Simulation summary

Within DD-PBE0 on HSE06 geometries, Sn-site Ir in rutile SnO2 (charge +2, spin 1/2, about D2h symmetry, nucleus: Sn with 6 O at 2.04 to 2.16 Å, 3.75 Å from the atom with the most spin, mean of 4 alike) is found to have a net spin on the atom (in its Voronoi cell) of -0.001 electrons.
Hf-site W paired with Hf-site La in ordered Hf0.5Zr0.5O2 [Pc] (polar orthorhombic phase, Hf and Zr in alternate (001) planes, charge -1, spin 1, about C1 symmetry, nucleus: Hf with 7 O at 2.04 to 2.24 Å, 3.48 Å from the atom with the most spin) was studied in PBEsol on HSE06 geometries, where its net spin on the atom (in its Voronoi cell) equals 0.007 electrons.